DFT results

Ba4TiRuO8 (Cmmm) (-1.5% uniaxial strain along [010], other dimensions held) was studied in LDA, where its electronic DOS in a window of about ±0.4 eV centered on the Fermi energy equals 0.267 states/eV per atom, its DOS spin polarization near EF equals -82.98 % and its highest spin magnetic moment among all atomic sites equals 1.249 Bohr magnetons.
Within GAM, Fe4 Ga1 Ir2 Ru2 Ti4 Zn3 (Fmm2) (under 2 GPa pressure) (remark: doubtful) is found to have an electronic DOS in a window of about ±0.4 eV centered on the Fermi energy of 0.953 states/eV per atom, a DOS spin polarization near EF of -56.10 % and a highest spin magnetic moment among all atomic sites of 2.402 Bohr magnetons.
MoSn3S4Se4 (P3m1) was studied in SCAN+rVV10, where its electronic DOS in a window of about ±0.4 eV centered on the Fermi energy equals 0.329 states/eV per atom.
Ag1 Cu1 Ni12 Zn2 (Cmmm) was studied in r2SCAN, where its electronic DOS in a window of about ±0.4 eV centered on the Fermi energy equals 0.970 states/eV per atom, its DOS spin polarization near EF equals -62.93 % and its highest spin magnetic moment among all atomic sites equals 0.650 Bohr magnetons.
O8 Ta2 V1 W1 (P3m1) was studied in rev-vdW-DF2 (remark: doubtful), where its electronic DOS in a window of about ±0.4 eV centered on the Fermi energy equals 0.426 states/eV per atom and its DOS spin polarization near EF equals -13.53 %.
Rh2ZnNiBi8 (I4/mmm) was studied in HSE06, where its electronic DOS in a window of about ±0.4 eV centered on the Fermi energy equals 0.293 states/eV per atom.
La2 Sb1 Te1 (Cmme) was studied in vdW-DF3-opt2, where its electronic DOS in a window of about ±0.4 eV centered on the Fermi energy equals 0.475 states/eV per atom.
Cr1 Hf2 Mn1 Zr2 (Cmcm) was studied in WC, where its electronic DOS in a window of about ±0.4 eV centered on the Fermi energy equals 1.133 states/eV per atom.
Al1 As3 Ga5 N3 (P3m1) ((0001) biaxial strain, ε = +2.4%) was studied in BEEF-vdW, where its electronic DOS in a window of about ±0.4 eV centered on the Fermi energy equals 0.104 states/eV per atom.
Within HSE06, Ge4 Ni7 Ru1 (P3̄m1) is found to have an electronic DOS in a window of about ±0.4 eV centered on the Fermi energy of 0.398 states/eV per atom.
Within rev-vdW-DF2, SnSi9C2 (P3m1) is found to have an electronic DOS in a window of about ±0.4 eV centered on the Fermi energy of 0.152 states/eV per atom.
Al3 As1 Sb2 (Cmcm) was studied in LDA, where its electronic DOS in a window of about ±0.4 eV centered on the Fermi energy equals 0.357 states/eV per atom.
Within OFR2, Hf1 Ni1 Ti1 (Pnma) (remark: doubtful: the average over energy may be far from the value at the Fermi level itself, and can even change the other way) is found to have an electronic DOS in a window of about ±0.4 eV centered on the Fermi energy of 0.915 states/eV per atom.
Fe1 Ni4 Pd1 Sb1 (P4/mmm) was studied in PBEsol, where its electronic DOS in a window of about ±0.4 eV centered on the Fermi energy equals 0.657 states/eV per atom and its highest spin magnetic moment among all atomic sites equals 3.025 Bohr magnetons.
Within PBEsol, Co1 Ga3 Ni12 (P4/mmm) is found to have an electronic DOS in a window of about ±0.4 eV centered on the Fermi energy of 1.055 states/eV per atom, a DOS spin polarization near EF of -36.45 % and a highest spin magnetic moment among all atomic sites of 1.784 Bohr magnetons.
Fe1 Ni1 Pt10 (P2/m) was studied in HSE06 (remark: not the ground state), where its electronic DOS in a window of about ±0.4 eV centered on the Fermi energy equals 0.520 states/eV per atom, its DOS spin polarization near EF equals -13.06 % and its highest spin magnetic moment among all atomic sites equals 3.852 Bohr magnetons.
Al8 Cu3 Ir1 (Pm3̄m) was studied in LDA, where its electronic DOS in a window of about ±0.4 eV centered on the Fermi energy equals 0.393 states/eV per atom.
Within LDA, Co4 Cu1 Mn1 Sn2 (P4/mmm) ((001) biaxial strain, ε = +1.5%) is found to have an electronic DOS in a window of about ±0.4 eV centered on the Fermi energy of 1.001 states/eV per atom, a DOS spin polarization near EF of -3.60 % and a highest spin magnetic moment among all atomic sites of 2.882 Bohr magnetons.
Ag1 Cu1 O8 Sr2 Y2 (Amm2) was studied in vdW-DF3-opt2, where its electronic DOS in a window of about ±0.4 eV centered on the Fermi energy equals 0.234 states/eV per atom.
Within r2SCAN, Cu6 Fe2 S8 Sn1 (P4̄m2) (ε_biax = +3% in the (001) plane, all other strains zero) (remark: not the ground state) is found to have an electronic DOS in a window of about ±0.4 eV centered on the Fermi energy of 0.467 states/eV per atom, a DOS spin polarization near EF of 22.06 %, a highest spin magnetic moment among all atomic sites of 3.354 Bohr magnetons, an E_strained − E_unstrained of 15.45 meV/atom and a ⟨σ∥⟩ (tension positive) of 4.536 GPa.
Within r2SCAN, VMoAlGe3 (Cm) (on the lattice of VMoSiGe3) is found to have an electronic DOS in a window of about ±0.4 eV centered on the Fermi energy of 0.460 states/eV per atom.
CuGe4 (P3121) was studied in WC, where its electronic DOS in a window of about ±0.4 eV centered on the Fermi energy equals 0.412 states/eV per atom.
As8 Te3 (R3̄m) ((0001) biaxial strain, ε = -4.5%) was studied in r2SCAN+D3(BJ), where its electronic DOS in a window of about ±0.4 eV centered on the Fermi energy equals 0.263 states/eV per atom, its E_strained − E_unstrained equals 34.30 meV/atom and its ⟨σ∥⟩ (tension positive) equals -4.678 GPa.
Co1 Nb2 Ru5 Ta2 (P1̄) was studied in BEEF-vdW, where its electronic DOS in a window of about ±0.4 eV centered on the Fermi energy equals 0.662 states/eV per atom.